Calculated properties

compound & space group & system & functional & wire grid's extinction ratio at 248 nm [dB] & wire grid's transmittance at 248 nm [%] \\
\hline
Ruddlesden–Popper V$_2$Sr$_3$O$_7$ & - & gap: own, wavelength: 248, period: 100, width: 30, height: 150 & Meep, on r2SCAN+U & 19.5 & 49 \\
manganese vanadium oxide (Mn$_3$V$_2$O$_8$) & Cmce & - & Meep, on r2SCAN+U with the gap of HSE06 & 22.8 & 51 \\
ZnSb2O6 & P42/mnm & - & Meep, on r2SCAN with the gap of HSE06 & 5.4 & 80 \\
WBiSbO$_6$ & C2 & - & Meep, on r2SCAN with the gap of HSE06 & 9.5 & 67 \\
α-CoV2O6 & C2/m & - & Meep, on r2SCAN+U with the gap of HSE06 & 48.8 & 42 \\
barium nickel uranium oxide (Ba$_2$NiUO$_6$) & Fm-3m & - & Meep, on r2SCAN+U with the gap of HSE06 & 10.5 & 68 \\